First-principles data

PdTa2S3Se3, P substituting for Se (site 1 of 3) in a sheet, 1 in 9 by DFT (LDA) (remark: doubtful: it includes the strain energy of another functional's geometry) -> substitution energy 1.26 eV
Pt₂S₂SeTe in P3m1, Cl incorporated on the S sublattice (ClS) (site 2 of 2), 1/8 substitution by SevenNet-0 (machine-learned potential) (remark: doubtful: it includes the strain energy of another functional's geometry) -> substitution energy -0.37 eV
wurtzite aluminum phosphide, Ge incorporated on the P sublattice (GeP), 1/18 substitution by revTPSS (remark: doubtful: it includes the strain energy of another functional's geometry) -> substitution energy 2.51 eV
δ-AuSn, Bi incorporated on the Sn sublattice (BiSn), 1/16 substitution by DFT (LDA) -> substitution energy 0.38 eV
4H-SiC in P63mc, Al substituting for Si (site 1 of 2), 1 in 16 by DFT-PBEsol -> substitution energy 1.78 eV
Nb4As3P in Cm, Sb substituting for P, 1 in 6 by DFT-PBEsol -> substitution energy 2.31 eV
GeO₈Si₂Sn in Immm, Ta incorporated on the Sn sublattice (TaSn), 1/4 substitution by DFT-PBEsol (remark: doubtful) -> substitution energy -2.33 eV
MnS (manganese sulfide) in R3̄m, Sb incorporated on the Mn sublattice (SbMn), 1/14 substitution by r²SCAN+rVV10 (remark: doubtful: it includes the strain energy of another functional's geometry) -> substitution energy 3.77 eV